Calculated properties

- intermetallic LiZn₂ (No. 191): PET-OMat-S (machine-learned potential) softest optical mode frequency at q = 0 (negative if unstable) 33.75 cm⁻¹
- TaSi4C5 (P3m1), -0.75% biaxial strain in the (0001) plane: GFN1-xTB (tight binding) density of electronic states g(E) within roughly 0.2 eV on either side of the Fermi level 0.361 states/eV per atom, strain energy Es 1.805 meV atom⁻¹, ⟨σ∥⟩ (tension positive) -3.127 GPa
- AsGa₂N (No. 115): DFT (PBE) volume per atom 17.0 Å3/atom
- Bi₂Na₃PS₆ (No. 164): MACE-MPA-0 (machine-learned potential) (remark: without LO-TO splitting) highest phonon wavenumber at q = 0 (without LO–TO splitting) 318 cm⁻¹
- HfTa2 (Fd-3m): WC volume per atom 19.5 Å3/atom
- WMoAl10 (P312), +0.5% uniaxial strain along [1-100]: EAM (force field) strain energy Es 0.085 meV atom⁻¹, applied uniaxial stress (σ > 0 for tension) 0.316 GPa
- yttrium silicide (Y₅Si₃) (No. 193), uniaxial strain ∥ [0001]: -1.5%: DFT (r2SCAN) density of electronic states g(E) within roughly 0.4 eV on either side of the Fermi level 0.562 states/eV per atom, strain energy Es 1.991 meV atom⁻¹, applied uniaxial stress (σ > 0 for tension) -1.773 GPa
- SnCuSi2O6 (C2/c): DFT (r2SCAN) average nearest-neighbor distance at the 4-coordinate Cu site 1.931 Å